DFT results

monoclinic HfO2 [P21/c], Al on Hf's site next to In on Hf's site; r2SCAN; metastable transition level ε(−/2−) measured from the VBM 0.59 eV
NpCu₄Al₈(101) surface [I4/mmm], terminated by Al over NpCu₂Al₂; r2SCAN; vacuum work function 4.1 eV
MgGa₂SnAs₄ [I-42m], magnesium-on-gallium antisite (MgGa); r2SCAN+rVV10 with HSE06 band edges; transition level ε(0/−) measured from the VBM 0.03 eV; transition level ε(0/−) measured down from the CBM 1.14 eV
Sr6Ni5O15 [R32], neutral Sr vacancy, site 9e at 0.66 0 0.5, Sr-rich; r2SCAN+U; total magnetic moment change ΔM -2 μB
La₂Ti₂O₇ [P2₁], titanium-on-lanthanum antisite (TiLa), on the 2a site, fractional coordinates 0.35, 0.54, 0.89; DD-RSH-CAM (remark: further charges may be stable); 0–0 transition energy for hole capture starting from charge state 0 3.73 eV; E_rel (h⁺ capture at q = 0) 1.83 eV; average phonon energy ⟨ħω⟩ for hole trapping at a defect of charge 0 65 meV; classical hole capture barrier (q = 0) 0.50 eV; vertical emission energy for radiative hole capture by the 0 state 1.91 eV; emission bandwidth at 300 K for hole capture by a center of charge 0 0.88 eV
BaBiBS₄ [C2/m], boron vacancy (VB); r2SCAN with HSE06 band edges; transition level ε(3+/2+) measured from the VBM 1.03 eV; transition level ε(3+/2+) measured down from the CBM 1.75 eV; transition level ε(2+/+) measured from the VBM 1.04 eV; transition level ε(2+/+) measured down from the CBM 1.75 eV; transition level ε(+/−) measured from the VBM 1.65 eV; transition level ε(+/−) measured down from the CBM 1.14 eV
YAuAl₃(101) surface [I4mm], terminated by half a layer of Y over Al; r2SCAN; vacuum work function 3.6 eV
CrNi₂Ir(112) surface [I-4m2], terminated by CrNi₂Ir over CrNi₂Ir; r2SCAN; local moment on the chromium atoms nearest the surface 2.99 μB; local moment on the nickel atoms nearest the surface 0.55 μB
Zn₂SiO₄ phase III, substitutional lithium impurity at the zinc site (LiZn), growth conditions most conducive to defect formation; r2SCAN with HSE06 band edges (remark: further charges may be stable); formation energy at the VBM for charge state 0 1.81 eV; formation energy at the VBM for charge state -1 3.29 eV
YSbSe₃ [P2₁/m], hydrogen interstitial (Hᵢ); DD-RSH-CAM; transition level ε(+/−) measured from the VBM 0.94 eV; transition level ε(+/−) measured down from the CBM 0.51 eV
Sr₂BiScO₆ [P2₁/c], substitutional manganese impurity at the scandium site (MnSc); r2SCAN with HSE06 band edges (remark: further charges may be stable); transition level ε(+/0) measured from the VBM 2.36 eV; transition level ε(+/0) measured down from the CBM 1.34 eV; transition level ε(0/−) measured from the VBM 2.64 eV; transition level ε(0/−) measured down from the CBM 1.07 eV; transition level ε(−/2−) measured from the VBM 3.19 eV; transition level ε(−/2−) measured down from the CBM 0.52 eV
ZnTe, S migration by the interstitial mechanism, zinc-blende, charge -2; CCSD(T) embedded in RPA+ (remark: this method missed its lab check); E_mig for diffusion in three dimensions 0.93 eV
Ca3Al2As4 [C2/c], La on Ca's site, site 8f at 0.12 0.37 0.98, in the growth that favours it most; r2SCAN with HSE06 band edges (remark: further charges may be stable); formation energy for E_F in the middle of the band gap 0.70 eV
NpP(111) surface [Fm-3m], terminated by half a layer of P over Np; r2SCAN; isotropic part of the surface stress tensor (positive for tension) -0.5 N/m
cubic MgO₂(210) surface, terminated by O over Mg, from the bulk band edges; r2SCAN; E_vac − E_CBM 1.5 eV
T′-phase Nd₂CuO₄(001) surface, terminated by half a layer of CuO₂ over Nd; r2SCAN (remark: 4f levels left out); filled surface-state position with respect to the VB maximum 0.15 eV; isotropic part of the surface stress tensor (positive for tension) -1.1 N/m